Relaxed structures from a DFT study of Pd on Mg's site in MgZnO2 (Pmc21)

They can include metastable forms and reference structures, such as a clean host or a free molecule. Learned potentials proposed many of the starting structures, and made any amorphous part.

A periodic cell (Mg39O80PdZn40, charge -1, atomic moments summing to 0.9 μB), relaxed in r2SCAN:
160
Lattice="13.0582 0 0 6.5291 5.614 -10.3053 6.5291 11.228 5.1527" pbc="T T T"
Zn 8.137 7.478 -7.765
Mg 16.336 10.266 -7.751
Mg 6.559 4.634 -7.72
Mg 9.804 4.666 -7.721
Mg 13.066 4.668 -7.718
Mg 16.328 4.671 -7.715
Zn 11.406 7.48 -7.741
Zn 14.698 7.487 -7.744
Zn 17.964 7.504 -7.74
Mg 9.775 10.259 -7.745
Mg 13.056 10.265 -7.732
Mg 19.592 10.282 -7.735
O 6.513 6.518 -7.108
O 9.792 6.529 -7.107
O 13.056 6.545 -7.133
O 16.321 6.543 -7.112
O 11.417 9.369 -7.146
O 14.699 9.374 -7.147
O 17.967 9.391 -7.116
O 21.206 9.375 -7.115
O 13.064 12.138 -7.129
O 16.342 12.136 -7.126
O 22.839 12.133 -7.129
O 19.591 12.156 -7.116
Mg 9.788 6.587 -5.15
Mg 13.056 6.59 -5.166
Zn 11.418 9.373 -5.156
Zn 14.696 9.372 -5.157
Mg 16.366 12.14 -5.155
Mg 13.062 12.202 -5.152
Mg 22.84 12.174 -5.157
Zn 14.82 14.884 -5.198
Zn 24.466 14.987 -5.166
Zn 14.692 3.747 -5.128
Zn 4.898 3.759 -5.14
Zn 8.172 3.753 -5.13
Zn 11.425 3.764 -5.142
Mg 6.528 6.568 -5.142
Mg 16.323 6.582 -5.146
Zn 8.152 9.363 -5.141
Zn 17.973 9.356 -5.141
Mg 19.596 12.177 -5.146
Zn 17.978 14.962 -5.148
Zn 21.211 14.962 -5.145
O 13.061 4.724 -4.56
O 8.154 7.483 -4.552
O 11.425 7.491 -4.568
O 14.688 7.489 -4.568
O 17.959 7.476 -4.553
O 13.057 10.315 -4.561
O 14.745 13.005 -4.562
O 11.403 13.067 -4.575
O 6.533 4.7 -4.531
O 9.794 4.721 -4.539
O 16.325 4.713 -4.539
O 9.787 10.31 -4.535
O 16.337 10.286 -4.531
O 19.589 10.32 -4.511
O 17.971 13.079 -4.549
O 21.216 13.08 -4.547
O 13.173 15.546 -4.494
O 16.365 15.912 -4.542
O 19.592 15.922 -4.54
O 22.814 15.913 -4.53
Zn 4.89 1.876 -2.562
Zn 8.149 1.881 -2.567
Mg 6.524 4.666 -2.561
Mg 9.782 4.686 -2.576
Mg 13.063 4.683 -2.592
Mg 16.32 4.672 -2.565
Zn 8.15 7.503 -2.57
Zn 11.425 7.504 -2.584
Zn 14.688 7.502 -2.584
Zn 17.954 7.496 -2.568
Mg 9.791 10.294 -2.566
Mg 13.06 10.296 -2.591
Mg 16.33 10.281 -2.563
Zn 11.426 13.122 -2.595
Zn 14.709 13.108 -2.583
Zn 21.22 13.107 -2.551
Zn 11.42 1.885 -2.535
Zn 14.662 1.868 -2.496
Mg 19.587 10.293 -2.541
Zn 17.968 13.102 -2.55
O 4.893 3.762 -1.985
O 8.16 3.766 -1.989
O 11.423 3.799 -2.019
O 14.684 3.782 -2.003
O 6.527 6.541 -1.966
O 9.792 6.564 -1.979
O 13.056 6.558 -1.979
O 16.316 6.553 -1.975
O 8.165 9.382 -1.975
O 11.431 9.389 -1.999
O 14.687 9.386 -1.995
O 17.957 9.374 -1.972
O 16.334 12.147 -1.957
O 9.801 12.163 -1.959
O 13.062 12.164 -1.982
O 11.429 14.992 -1.971
O 14.722 14.974 -1.953
O 17.966 14.987 -1.981
O 21.224 14.99 -1.969
O 19.595 12.157 -1.923
Mg 6.515 0.949 -0.003
Mg 3.241 0.951 0.001
Mg 9.778 0.952 -0.013
Zn 4.877 3.744 0.011
Zn 8.173 3.747 0.007
Zn 14.673 3.743 -0.003
Zn 11.432 3.907 -0.044
Mg 6.528 6.568 0.005
Mg 9.785 6.627 -0.011
Mg 13.067 6.62 -0.01
Mg 16.322 6.589 -0.003
Zn 8.156 9.383 0.017
Zn 11.43 9.388 -0.013
Zn 14.695 9.386 -0.008
Zn 17.961 9.364 0.021
Mg 9.79 12.211 0.015
Mg 13.055 12.207 -0.009
Mg 16.323 12.202 0.015
Mg 19.583 12.202 0.067
Pd 12.561 0.658 0.173
O 4.899 1.858 0.58
O 8.13 1.862 0.578
O 1.748 1.954 0.631
O 11.157 2.151 0.639
O 3.272 4.736 0.595
O 6.523 4.696 0.601
O 9.752 4.783 0.592
O 13.074 4.772 0.604
O 8.149 7.498 0.582
O 11.428 7.51 0.582
O 14.698 7.51 0.585
O 17.958 7.478 0.584
O 9.802 10.33 0.593
O 13.062 10.333 0.594
O 16.325 10.324 0.602
O 19.585 10.31 0.621
O 11.429 13.104 0.597
O 14.684 13.097 0.595
O 17.939 13.119 0.597
O 21.226 13.107 0.62
Zn 4.892 7.459 2.574
Zn 8.173 7.457 2.57
Zn 11.434 7.488 2.575
Zn 14.692 7.488 2.576
Mg 6.531 10.252 2.614
Mg 9.808 10.282 2.564
Mg 13.063 10.28 2.567
Mg 16.326 10.277 2.576
O 8.195 9.343 3.131
O 17.939 9.335 3.145
O 19.561 12.131 3.074
O 11.437 9.368 3.162
O 14.689 9.37 3.165
O 9.799 12.141 3.175
O 13.051 12.144 3.179
O 16.296 12.149 3.164

A periodic cell (Mg15O32PdZn16, charge +2, net moment 2 μB), relaxed in HSE06 with forces of up to 0.12 eV/Å left:
64
Lattice="-6.5291 5.614 5.1527 -6.5291 5.614 -5.1527 -6.5291 -5.614 5.1527" pbc="T T T"
Mg -6.526 4.533 -2.635
Mg -9.78 4.666 -2.569
O -8.154 3.758 -1.971
O -4.898 3.758 -1.971
O -9.784 6.536 -1.947
Mg -9.719 0.92 -0.05
Zn -11.429 3.862 -0.057
Zn -11.304 9.289 -0.066
Mg -3.332 0.92 -0.05
Mg -6.526 0.967 -0.006
Zn -8.152 3.744 0.022
Zn -4.9 3.744 0.022
Mg -13.055 6.585 0.014
Mg -9.782 6.566 0.034
Pd -13.053 0.93 0.345
O -11.338 1.93 0.527
O -13.055 10.175 0.505
O -8.156 1.867 0.592
O -4.896 1.867 0.592
O -13.055 4.702 0.618
O -9.791 4.69 0.596
O -11.415 7.476 0.601
O -6.526 4.731 0.651
O -13.056 0.915 2.427
Mg -9.802 -0.948 2.584
Mg -6.526 -0.929 2.555
Zn -14.809 1.936 2.572
Zn -11.302 1.936 2.572
Zn -8.143 1.851 2.572
Zn -4.909 1.851 2.572
Mg -13.055 4.67 2.596
Mg -9.801 4.66 2.558
Zn -14.683 7.484 2.586
Zn -11.427 7.484 2.585
Mg -6.526 4.646 2.662
O -8.152 -1.848 3.14
O -4.9 -1.848 3.14
O -8.179 3.743 3.14
O -4.873 3.743 3.14
O -9.798 0.922 3.206
O -6.526 0.923 3.197
O -14.684 3.748 3.187
O -11.426 3.748 3.187
O -16.321 6.526 3.154
O -13.055 6.542 3.178
O -9.789 6.526 3.154
Zn -8.152 -1.752 5.095
Zn -8.277 3.675 5.087
Mg -9.8 0.952 5.187
Zn -14.673 3.755 5.184
Zn -11.437 3.755 5.184
Mg -13.055 0.958 5.283
O -8.241 -3.684 5.679
O -9.791 -0.925 5.749
O -13.055 4.709 5.744
O -14.663 1.857 5.78
O -11.448 1.857 5.781
O -8.167 1.862 5.754
O -16.319 4.699 5.763
O -9.791 4.699 5.762
Mg -9.781 -0.954 7.711
Zn -14.705 1.887 7.798
Zn -11.406 1.887 7.798
O -13.056 0.924 8.636

A periodic cell (Mg15O32PdZn16, charge +1, net moment 3 μB), relaxed in HSE06:
64
Lattice="-6.5291 5.614 5.1527 -6.5291 5.614 -5.1527 -6.5291 -5.614 5.1527" pbc="T T T"
Mg -9.789 4.664 -2.576
Mg -6.526 4.646 -2.524
O -8.166 3.749 -1.989
O -4.887 3.749 -1.989
O -9.794 6.534 -1.972
Pd -13.055 0.947 0.023
Mg -9.749 0.939 -0.015
Mg -3.303 0.939 -0.015
Mg -6.526 0.962 0
Zn -8.161 3.743 -0.003
Zn -4.892 3.743 -0.003
Zn -11.418 3.809 -0.018
Mg -13.055 6.575 0.003
Mg -9.79 6.565 0.001
Zn -11.366 9.319 -0.021
O -11.364 1.907 0.617
O -8.155 1.868 0.592
O -4.897 1.868 0.592
O -13.055 4.696 0.604
O -9.786 4.697 0.603
O -6.526 4.7 0.585
O -11.419 7.469 0.594
O -13.055 10.226 0.622
Mg -6.526 4.62 2.548
Mg -9.793 -0.95 2.577
Mg -6.526 -0.946 2.571
Zn -14.702 1.882 2.645
Zn -11.408 1.882 2.645
Zn -8.153 1.863 2.576
Zn -4.899 1.863 2.576
Mg -13.055 4.669 2.581
Mg -9.788 4.662 2.572
Zn -14.682 7.482 2.58
Zn -11.428 7.482 2.58
O -8.156 -1.861 3.162
O -4.896 -1.861 3.162
O -13.055 0.923 3.156
O -9.787 0.92 3.181
O -6.526 0.92 3.185
O -14.689 3.763 3.165
O -11.421 3.762 3.166
O -8.158 3.752 3.163
O -4.894 3.752 3.163
O -16.326 6.534 3.176
O -13.055 6.538 3.181
O -9.784 6.534 3.176
Zn -8.163 -1.805 5.134
Mg -13.055 0.957 5.144
Zn -8.216 3.705 5.131
Mg -9.791 0.951 5.154
Zn -14.677 3.759 5.152
Zn -11.433 3.759 5.152
O -14.685 1.869 5.725
O -11.425 1.869 5.725
O -8.162 1.855 5.746
O -8.218 -3.707 5.769
O -9.796 -0.917 5.755
O -16.321 4.698 5.756
O -13.055 4.705 5.755
O -9.79 4.698 5.756
Mg -9.793 -0.952 7.725
Zn -14.733 1.898 7.695
Zn -11.377 1.898 7.695
O -13.055 0.922 8.265

A periodic cell (Mg15O32PdZn16, net moment 2 μB), relaxed in HSE06:
64
Lattice="-6.5291 5.614 5.1527 -6.5291 5.614 -5.1527 -6.5291 -5.614 5.1527" pbc="T T T"
Mg -9.787 4.663 -2.574
Mg -6.526 4.663 -2.563
O -8.157 3.754 -1.985
O -4.895 3.754 -1.985
O -9.811 6.524 -1.953
Mg -9.717 0.923 -0.031
Mg -6.526 0.94 -0.015
Mg -3.335 0.924 -0.031
Zn -8.153 3.74 0.007
Zn -4.899 3.74 0.006
Zn -11.392 3.775 -0.013
Mg -13.055 6.564 -0.001
Mg -9.792 6.576 0.01
Zn -11.403 9.353 -0.015
Pd -13.055 1.063 0.095
O -11.186 1.941 0.64
O -8.122 1.859 0.584
O -4.931 1.859 0.584
O -13.055 4.676 0.592
O -9.769 4.714 0.601
O -6.526 4.703 0.603
O -11.427 7.474 0.586
O -13.055 10.227 0.619
Mg -9.794 -0.951 2.578
Mg -6.526 -0.959 2.58
Zn -14.728 1.878 2.605
Zn -11.383 1.877 2.605
Zn -8.152 1.86 2.568
Zn -4.9 1.86 2.568
Mg -13.055 4.652 2.569
Mg -9.789 4.654 2.564
Mg -6.526 4.657 2.584
Zn -14.676 7.491 2.567
Zn -11.434 7.491 2.567
O -13.055 0.939 3.149
O -8.163 -1.863 3.159
O -4.889 -1.864 3.159
O -9.77 0.911 3.199
O -6.526 0.91 3.183
O -8.161 3.746 3.155
O -4.891 3.746 3.155
O -14.688 3.762 3.172
O -11.422 3.762 3.171
O -16.305 6.528 3.156
O -13.055 6.525 3.165
O -9.805 6.528 3.156
Zn -8.189 -1.839 5.139
Mg -13.055 0.955 5.145
Zn -8.178 3.74 5.138
Mg -9.789 0.962 5.163
Zn -14.679 3.742 5.155
Zn -11.431 3.742 5.155
O -14.685 1.864 5.731
O -11.426 1.864 5.73
O -8.154 1.86 5.739
O -8.396 -3.672 5.793
O -9.813 -0.899 5.753
O -16.31 4.684 5.757
O -13.055 4.692 5.76
O -9.8 4.684 5.757
Mg -9.792 -0.96 7.717
Zn -14.71 1.874 7.722
Zn -11.4 1.874 7.722
O -13.055 0.937 8.263

A periodic cell (Mg15O32PdZn16, charge -1, net moment 1 μB), relaxed in HSE06:
64
Lattice="-6.5291 5.614 5.1527 -6.5291 5.614 -5.1527 -6.5291 -5.614 5.1527" pbc="T T T"
Mg -9.76 4.672 -2.587
Mg -6.49 4.682 -2.49
O -8.15 3.75 -1.994
O -4.841 3.746 -1.968
O -9.771 6.532 -1.981
Mg -9.855 0.96 0.013
Mg -6.544 0.968 -0.016
Mg -3.265 0.997 -0.006
Zn -11.437 3.722 0.013
Zn -8.165 3.717 -0.012
Zn -4.857 3.737 0.009
Mg -9.757 6.534 -0.017
Mg -13.03 6.603 -0.014
Zn -11.299 9.287 -0.035
Pd -13.385 0.733 0.341
O -8.185 1.837 0.577
O -4.917 1.849 0.58
O -11.43 1.893 0.648
O -6.522 4.597 0.573
O -13.031 4.747 0.594
O -9.774 4.678 0.605
O -11.371 7.415 0.581
O -12.934 9.958 0.708
Mg -9.778 -0.935 2.561
Mg -6.495 -0.936 2.571
Zn -14.632 1.886 2.64
Zn -11.475 1.87 2.616
Zn -8.158 1.869 2.555
Zn -4.86 1.86 2.555
Mg -6.499 4.633 2.562
Mg -16.294 4.689 2.563
Mg -13.032 4.69 2.559
Mg -9.76 4.672 2.573
Zn -14.683 7.491 2.56
Zn -11.406 7.5 2.556
O -8.138 -1.817 3.147
O -4.848 3.741 3.14
O -4.865 -1.829 3.171
O -9.787 0.932 3.155
O -6.513 0.941 3.167
O -8.138 3.744 3.167
O -14.657 3.805 3.17
O -11.405 3.79 3.15
O -9.781 6.545 3.182
O -16.308 6.554 3.195
O -13.043 6.559 3.167
O -13.045 0.929 3.37
Zn -8.155 -1.73 5.126
Mg -9.793 0.996 5.115
Zn -14.652 3.771 5.145
Zn -11.393 3.795 5.128
Zn -8.127 3.726 5.154
Mg -13.039 0.96 5.433
O -8.154 1.837 5.73
O -14.742 1.919 5.715
O -11.348 1.952 5.71
O -9.739 4.731 5.745
O -8.379 -3.484 5.829
O -9.817 -0.839 5.754
O -16.289 4.708 5.752
O -13.024 4.724 5.757
Zn -14.689 1.902 7.74
Zn -11.388 1.906 7.728
O -13.035 0.93 7.763

A periodic cell (Mg15O32PdZn16, charge -2), relaxed in HSE06:
64
Lattice="-6.5291 5.614 5.1527 -6.5291 5.614 -5.1527 -6.5291 -5.614 5.1527" pbc="T T T"
Mg -9.759 4.678 -2.594
Mg -6.507 4.716 -2.507
O -8.153 3.752 -1.975
O -4.85 3.755 -1.967
O -9.766 6.538 -1.978
Mg -3.228 0.931 0.001
Mg -9.803 0.969 0.004
Mg -6.513 0.958 -0.033
Zn -11.419 3.749 0.02
Zn -8.157 3.719 0.007
Zn -4.846 3.731 0.01
Mg -9.744 6.554 -0.019
Zn -11.288 9.311 -0.046
O -8.132 1.832 0.572
O -4.891 1.837 0.564
O -6.509 4.577 0.61
O -9.746 4.716 0.606
O -13.028 4.788 0.579
O -11.359 7.43 0.573
O -11.262 1.978 0.668
O -12.907 9.916 0.72
Zn -4.844 1.859 2.536
Mg -16.282 4.678 2.546
Mg -13.043 4.687 2.539
Zn -14.676 7.51 2.539
Mg -9.782 -0.933 2.556
Mg -6.494 -0.93 2.564
Zn -14.589 1.828 2.586
Zn -11.485 1.85 2.57
Zn -8.162 1.867 2.55
Mg -6.511 4.637 2.606
Mg -9.78 4.662 2.569
Zn -11.405 7.512 2.55
O -8.137 -1.812 3.134
O -4.84 3.742 3.128
O -11.431 3.785 3.138
O -4.87 -1.818 3.18
O -9.774 0.923 3.163
O -6.502 0.949 3.159
O -8.161 3.733 3.157
O -14.653 3.776 3.152
O -16.284 6.542 3.184
O -9.802 6.536 3.173
O -13.044 6.557 3.15
O -13.006 0.935 3.439
Zn -8.136 -1.715 5.109
Mg -9.789 1.014 5.115
Mg -6.505 1.038 5.13
Zn -14.658 3.748 5.127
Zn -11.464 3.743 5.109
Zn -8.169 3.837 5.166
Mg -13.032 0.942 5.481
Pd -7.128 -5.037 5.575
O -9.807 -0.827 5.743
O -14.736 1.918 5.745
O -11.349 1.927 5.742
O -8.16 1.886 5.716
O -16.27 4.713 5.744
O -8.416 -3.445 5.8
O -13.059 4.722 5.751
O -9.888 4.671 5.761
O -13.023 0.932 7.754
Zn -14.686 1.884 7.786
Zn -11.378 1.91 7.76

A periodic cell (Mg15O32PdZn16, charge +4), relaxed in HSE06 with forces of up to 0.29 eV/Å left:
64
Lattice="-6.5291 5.614 5.1527 -6.5291 5.614 -5.1527 -6.5291 -5.614 5.1527" pbc="T T T"
Mg -6.526 4.547 -2.587
Mg -9.782 4.662 -2.566
O -8.152 3.764 -1.978
O -4.9 3.765 -1.979
O -9.782 6.53 -1.944
Mg -9.674 0.889 -0.081
Mg -3.378 0.889 -0.08
Zn -11.438 3.934 -0.085
Zn -11.2 9.236 -0.097
Mg -6.526 0.984 -0.001
Zn -8.147 3.741 0.013
Zn -4.906 3.741 0.013
Mg -13.055 6.596 0.013
Mg -9.784 6.551 0.046
Pd -13.061 0.942 0.329
O -13.058 10.35 0.45
O -11.468 1.85 0.481
O -8.174 1.875 0.601
O -4.879 1.875 0.6
O -13.056 4.692 0.624
O -9.805 4.66 0.592
O -11.422 7.485 0.609
O -6.526 4.717 0.657
O -13.052 0.935 2.366
Mg -6.526 -0.924 2.538
Mg -9.799 -0.952 2.586
Zn -8.137 1.842 2.572
Zn -4.914 1.842 2.572
Mg -13.056 4.683 2.613
Mg -9.802 4.655 2.552
Zn -14.674 7.488 2.595
Zn -11.436 7.488 2.595
Zn -14.809 1.934 2.668
Zn -11.298 1.936 2.666
Mg -6.526 4.615 2.657
O -16.319 6.522 3.143
O -9.791 6.522 3.143
O -8.144 -1.851 3.151
O -4.908 -1.851 3.15
O -9.798 0.916 3.208
O -6.526 0.919 3.2
O -14.682 3.745 3.184
O -11.428 3.746 3.183
O -8.18 3.74 3.153
O -4.872 3.739 3.153
O -13.055 6.553 3.185
Zn -8.144 -1.68 5.068
Zn -8.383 3.622 5.055
Mg -9.796 0.937 5.198
Zn -14.656 3.758 5.186
Zn -11.455 3.758 5.185
Mg -13.055 0.959 5.385
O -8.115 -3.766 5.636
O -9.777 -0.954 5.745
O -13.055 4.721 5.734
O -14.677 1.864 5.782
O -11.432 1.864 5.781
O -8.159 1.871 5.762
O -16.319 4.703 5.767
O -9.793 4.702 5.767
Mg -9.779 -0.96 7.704
Zn -14.742 1.907 7.783
Zn -11.366 1.907 7.781
O -13.053 0.932 8.651

A periodic cell (Mg15O32PdZn16, charge +3, net moment 1 μB), relaxed in HSE06 with forces of up to 0.37 eV/Å left:
64
Lattice="-6.5291 5.614 5.1527 -6.5291 5.614 -5.1527 -6.5291 -5.614 5.1527" pbc="T T T"
Mg -6.519 4.502 -2.616
Mg -9.778 4.663 -2.569
O -8.157 3.753 -1.973
O -4.887 3.751 -1.968
O -9.768 6.536 -1.957
Mg -9.736 0.916 -0.052
Mg -3.323 0.931 -0.052
Zn -11.45 3.91 -0.072
Zn -11.235 9.248 -0.087
Mg -6.529 0.985 0.001
Zn -8.152 3.739 0.017
Zn -4.898 3.744 0.02
Mg -13.053 6.609 0.01
Mg -9.777 6.553 0.032
Pd -13.078 0.891 0.326
O -11.499 1.914 0.491
O -13.012 10.2 0.476
O -8.185 1.867 0.594
O -4.877 1.871 0.594
O -13.054 4.728 0.627
O -9.804 4.667 0.596
O -11.406 7.47 0.608
O -6.527 4.715 0.658
O -13.072 0.879 2.377
Mg -6.524 -0.919 2.54
Mg -9.801 -0.949 2.583
Zn -8.152 1.844 2.57
Zn -4.906 1.842 2.569
Zn -14.787 1.938 2.616
Zn -11.345 1.925 2.617
Mg -13.054 4.686 2.609
Mg -9.802 4.654 2.562
Zn -14.689 7.477 2.596
Zn -11.422 7.477 2.594
Mg -6.523 4.603 2.662
O -8.144 -1.841 3.138
O -4.905 -1.846 3.144
O -8.185 3.733 3.149
O -4.859 3.732 3.142
O -9.822 0.926 3.193
O -6.529 0.928 3.194
O -14.678 3.749 3.186
O -11.433 3.74 3.182
O -16.334 6.525 3.162
O -9.781 6.521 3.162
O -13.056 6.554 3.186
Zn -8.138 -1.681 5.073
Zn -8.312 3.65 5.074
Mg -9.804 0.956 5.183
Zn -14.661 3.764 5.186
Zn -11.434 3.769 5.184
Mg -13.056 0.955 5.381
O -8.109 -3.647 5.648
O -9.783 -0.926 5.746
O -13.048 4.722 5.736
O -14.673 1.864 5.785
O -11.441 1.87 5.786
O -8.168 1.867 5.76
O -16.319 4.707 5.765
O -9.772 4.718 5.762
Mg -9.776 -0.953 7.709
Zn -14.722 1.901 7.794
Zn -11.399 1.897 7.797
O -13.068 0.886 8.628

A periodic cell (Mg15O32PdZn16, charge +3, net moment 1 μB), relaxed in HSE06 with forces of up to 0.14 eV/Å left:
64
Lattice="-6.5291 5.614 5.1527 -6.5291 5.614 -5.1527 -6.5291 -5.614 5.1527" pbc="T T T"
Mg -6.528 4.541 -2.631
Mg -9.785 4.669 -2.569
O -8.157 3.75 -1.97
O -4.895 3.748 -1.973
O -9.795 6.542 -1.951
Zn -11.428 3.86 -0.056
Zn -11.306 9.293 -0.068
Mg -9.732 0.919 -0.048
Mg -3.321 0.917 -0.048
Mg -6.529 0.963 0.003
Zn -8.153 3.747 0.019
Zn -4.901 3.748 0.016
Mg -13.057 6.578 0.022
Mg -9.771 6.562 0.035
Pd -13.056 0.93 0.344
O -11.341 1.93 0.533
O -13.054 10.165 0.506
O -8.157 1.872 0.595
O -4.897 1.874 0.592
O -13.056 4.701 0.616
O -9.787 4.685 0.594
O -6.525 4.724 0.639
O -11.415 7.481 0.601
O -13.056 0.915 2.441
Mg -9.796 -0.944 2.583
Mg -6.525 -0.939 2.557
Zn -14.805 1.935 2.576
Zn -11.304 1.935 2.577
Zn -8.148 1.856 2.568
Zn -4.904 1.854 2.566
Mg -13.055 4.656 2.599
Mg -9.806 4.659 2.56
Zn -14.687 7.488 2.58
Zn -11.423 7.486 2.578
Mg -6.527 4.656 2.661
O -8.152 -1.847 3.144
O -4.9 -1.847 3.145
O -8.178 3.739 3.143
O -4.874 3.737 3.141
O -9.8 6.531 3.148
O -9.787 0.927 3.203
O -6.524 0.936 3.185
O -14.685 3.748 3.192
O -11.425 3.748 3.193
O -16.31 6.53 3.151
O -13.053 6.552 3.165
Zn -8.154 -1.755 5.095
Zn -8.275 3.68 5.087
Mg -9.808 0.95 5.188
Zn -14.673 3.75 5.184
Zn -11.436 3.75 5.186
Mg -13.054 0.962 5.271
O -8.242 -3.684 5.685
O -9.796 -0.93 5.744
O -13.056 4.711 5.742
O -14.662 1.857 5.788
O -11.447 1.857 5.79
O -8.165 1.866 5.756
O -16.324 4.692 5.756
O -9.788 4.694 5.759
Mg -9.775 -0.953 7.712
Zn -14.703 1.889 7.799
Zn -11.404 1.89 7.801
O -13.055 0.923 8.639

A periodic cell (Mg15O32PdZn16, charge +4), relaxed in DD-RSH-CAM with forces of up to 0.12 eV/Å left:
64
Lattice="-6.5291 5.614 5.1527 -6.5291 5.614 -5.1527 -6.5291 -5.614 5.1527" pbc="T T T"
Mg -9.773 4.682 -2.583
Mg -6.526 4.595 -2.421
O -8.171 3.753 -1.989
O -4.881 3.753 -1.989
O -9.794 6.533 -1.951
Mg -9.668 0.872 -0.086
Mg -3.384 0.871 -0.086
Zn -11.439 3.969 -0.1
Zn -11.176 9.218 -0.111
Mg -6.526 0.979 -0.007
Zn -8.163 3.73 0.006
Zn -4.889 3.73 0.005
Mg -9.785 6.531 0.024
Pd -13.055 0.926 0.301
O -11.523 1.805 0.54
O -8.176 1.86 0.582
O -4.876 1.86 0.581
O -13.055 4.715 0.606
O -9.803 4.664 0.59
O -6.526 4.721 0.606
O -11.408 7.468 0.59
O -13.056 10.408 0.593
Mg -6.526 -0.916 2.534
Mg -9.797 4.661 2.54
Mg -9.808 -0.931 2.57
Zn -8.144 1.838 2.557
Zn -4.909 1.838 2.557
Mg -6.526 4.556 2.572
Mg -13.055 4.695 2.587
Zn -14.66 7.485 2.578
Zn -11.45 7.485 2.578
Zn -14.757 1.919 2.803
Zn -11.353 1.919 2.803
O -13.055 0.928 2.937
O -8.152 -1.844 3.134
O -4.9 -1.845 3.134
O -8.174 3.745 3.144
O -4.878 3.745 3.144
O -16.324 6.525 3.146
O -9.787 6.525 3.146
O -9.787 0.919 3.202
O -6.526 0.92 3.191
O -14.687 3.776 3.17
O -11.423 3.777 3.17
O -13.055 6.547 3.185
Zn -8.404 3.605 5.042
Zn -8.142 -1.644 5.052
Mg -13.055 0.936 5.115
Mg -6.526 0.994 5.148
Mg -9.796 0.917 5.177
Zn -14.642 3.774 5.167
Zn -11.468 3.774 5.167
O -8.058 -3.81 5.692
O -9.779 -0.949 5.743
O -14.662 1.85 5.718
O -11.449 1.85 5.718
O -8.172 1.855 5.742
O -13.055 4.729 5.744
O -16.31 4.696 5.757
O -9.8 4.696 5.757
Mg -9.784 -0.953 7.693
Zn -14.844 1.964 7.667
Zn -11.267 1.963 7.668
O -13.054 0.889 8.741

A periodic cell (Mg15O32PdZn16, charge +3, net moment 1 μB), relaxed in DD-RSH-CAM with forces of up to 0.11 eV/Å left:
64
Lattice="-6.5291 5.614 5.1527 -6.5291 5.614 -5.1527 -6.5291 -5.614 5.1527" pbc="T T T"
Mg -6.526 4.557 -2.649
Mg -9.77 4.686 -2.586
O -8.151 3.785 -1.968
O -4.9 3.784 -1.968
O -9.773 6.538 -1.951
Mg -9.694 0.896 -0.051
Zn -11.264 3.732 -0.14
Zn -11.287 9.299 -0.064
Mg -3.357 0.897 -0.05
Mg -6.526 0.991 0.017
Zn -8.137 3.752 0.025
Zn -4.916 3.752 0.026
Mg -9.79 6.566 0.022
Pd -13.052 0.921 0.284
O -11.342 1.89 0.499
O -13.055 10.182 0.489
O -8.163 1.877 0.593
O -4.888 1.877 0.593
O -9.824 4.697 0.608
O -11.413 7.48 0.602
O -6.526 4.712 0.692
O -13.049 4.769 0.7
O -13.056 0.918 2.294
Mg -6.525 -0.91 2.517
Mg -9.811 -0.927 2.566
Zn -14.788 1.921 2.561
Zn -11.323 1.921 2.561
Zn -8.162 1.861 2.568
Zn -4.891 1.861 2.569
Mg -16.301 4.666 2.571
Mg -9.81 4.666 2.57
Zn -14.681 7.501 2.593
Zn -11.428 7.501 2.593
Mg -6.526 4.617 2.694
Mg -13.056 4.696 2.787
O -8.143 -1.835 3.125
O -4.908 -1.836 3.123
O -8.193 3.747 3.148
O -4.859 3.746 3.148
O -9.809 0.924 3.202
O -6.526 0.926 3.184
O -14.683 3.736 3.183
O -11.428 3.737 3.183
O -16.304 6.526 3.166
O -9.806 6.526 3.167
O -13.055 6.576 3.209
Zn -8.322 -1.884 5.013
Mg -6.527 1.095 5.118
Zn -8.295 3.686 5.088
Mg -9.792 0.953 5.174
Zn -14.682 3.734 5.193
Zn -11.428 3.734 5.193
Mg -13.055 0.946 5.475
O -8.236 -3.724 5.652
O -13.055 4.711 5.706
O -9.758 -0.917 5.761
O -14.68 1.845 5.796
O -11.431 1.845 5.796
O -8.17 1.867 5.754
O -16.307 4.696 5.765
O -9.803 4.697 5.765
Zn -14.728 1.872 7.801
Zn -11.382 1.872 7.801
O -13.056 0.922 8.581

A periodic cell (Mg15O32PdZn16, charge +1, net moment 3 μB), relaxed in DD-RSH-CAM:
64
Lattice="-6.5291 5.614 5.1527 -6.5291 5.614 -5.1527 -6.5291 -5.614 5.1527" pbc="T T T"
Mg -9.787 4.671 -2.577
Mg -6.526 4.651 -2.522
O -8.164 3.754 -1.992
O -4.888 3.754 -1.992
O -9.795 6.533 -1.967
Pd -13.055 0.946 0.021
Mg -9.744 0.933 -0.014
Mg -3.308 0.933 -0.014
Mg -6.526 0.955 0
Zn -8.161 3.742 -0.003
Zn -4.891 3.742 -0.003
Zn -11.415 3.81 -0.017
Mg -13.055 6.567 0.002
Mg -9.79 6.559 0
Zn -11.368 9.318 -0.019
O -11.367 1.894 0.609
O -8.153 1.863 0.588
O -4.899 1.863 0.588
O -13.055 4.695 0.607
O -9.784 4.699 0.609
O -6.526 4.701 0.588
O -11.419 7.463 0.589
O -13.055 10.241 0.629
Mg -6.526 4.626 2.545
Mg -9.795 -0.943 2.576
Mg -6.526 -0.941 2.572
Zn -14.705 1.884 2.646
Zn -11.405 1.884 2.646
Zn -8.152 1.862 2.576
Zn -4.9 1.862 2.576
Mg -13.055 4.674 2.58
Mg -9.788 4.67 2.574
Zn -14.682 7.482 2.579
Zn -11.429 7.482 2.579
O -8.158 -1.856 3.158
O -4.894 -1.856 3.158
O -13.055 0.924 3.156
O -9.786 0.919 3.186
O -6.526 0.919 3.189
O -14.69 3.768 3.162
O -11.421 3.768 3.162
O -8.157 3.757 3.16
O -4.895 3.757 3.16
O -16.326 6.536 3.182
O -13.055 6.536 3.184
O -9.784 6.536 3.181
Zn -8.166 -1.804 5.135
Mg -13.055 0.951 5.141
Zn -8.213 3.705 5.133
Mg -9.791 0.945 5.153
Zn -14.677 3.759 5.152
Zn -11.433 3.759 5.152
O -8.162 1.849 5.741
O -14.685 1.862 5.719
O -11.425 1.862 5.719
O -8.214 -3.72 5.762
O -9.797 -0.915 5.761
O -16.32 4.698 5.759
O -13.055 4.704 5.76
O -9.79 4.698 5.759
Mg -9.794 -0.944 7.726
Zn -14.733 1.898 7.692
Zn -11.377 1.898 7.693
O -13.055 0.92 8.278
